Simulation summary

Formula	Case	Method	Remark	Adsorption energy, negative when adsorption is favourable [eV]
AlMe3 adsorbed on α-cristobalite SiO2(101) with 4.9 Si-H per nm²	non-dissociative adsorption, θ = 0.61 nm⁻²	HSE06-D3//r2SCAN+rVV10	not checked against measurements; counts from the monomer, though the vapour can be largely dimers	-0.64
SiH(NMe2)3 adsorbed on Si(100)-(2×1), with one NH2 and one H on each dimer, and every NH2 on the same side of the row	non-dissociative adsorption, θ = 0.85 nm⁻²	HSE06-D3//r2SCAN+rVV10	not checked against measurements	-0.69